Computed values

Crystal  Space group  Method  Result
Cs2NaAcI6  Fm-3m  r2SCAN+rVV10 shifted to the HSE06 gap  refractive index at long wavelengths 1.84; electronic permittivity 3.38; refractive index at 589 nm 1.89; Abbe number 22; onset of direct absorption at 1 per μm 4.89 eV; calculated onset above band gap 0.24 eV
Rb2NaPuO4  P2/m  r2SCAN shifted to the HSE06 gap  refractive index at long wavelengths 1.84; electronic permittivity 3.39; refractive index at 589 nm 1.88; birefringence at long wavelengths 0.197; birefringence at 589 nm 0.213; Abbe number 30